Computed values

Crystal; Case; Method; Remark; Result
gas-phase reaction Zn(iPr)2 + NH3 → Zn(iPr)(NH2) + C3H8; -; ωB97M(2)//PBE0-D3(BJ); "not checked against measurements; the barrier from the reactants' complex may be much higher"; activation enthalpy at 298 K (one step, from separated reactants) 112.2 kJ/mol
the reaction RuO(PhEt)* → Ru(PhEt)* + O* on Ru(0001); PhEt: ethylbenzene; optB88-vdW//rev-vdW-DF2; the same calculation in rev-vdW-DF2 missed its lab check; activation barrier from the adsorbed reactant 0.14 eV
an adlayer of CN on Si-terminated Mo5Si3(110); 1.01 nm² cell; rev-vdW-DF2; "not checked against measurements; the surface itself rearranges; at best metastable in rev-vdW-DF2; may be far too high, as forms that rebuild the surface were set aside"; "mean formation energy per adsorbate (13.9 per nm², against CH4(g), NH3(g) and H2(g)) 3.08 eV; mean formation energy per adsorbate (14.9 per nm², against CH4(g), NH3(g) and H2(g)) 3.27 eV"
amorphous SiO2 with 4.1 OH per nm²; "reaction [CH3O3S]* + MoO2Cl2 → Cl* + [CH3O3S]MoO2Cl at a full inhibitor layer of methanesulfonic acid (bound by MeSO3H + OH* → CH3SO3* + H2O; 3.4 per nm²), less one molecule per cell,, 1.45 nm² cell, gas at 10 Pa"; transition-state theory on optB88-vdW//r²SCAN+rVV10; "not checked against measurements; one patch of a glass that a learned potential made; the slab has a lower form; with estimated vibrations"; log10 of the rate constant of the reaction from the adsorbed state in s⁻¹ (400 °C) 0.5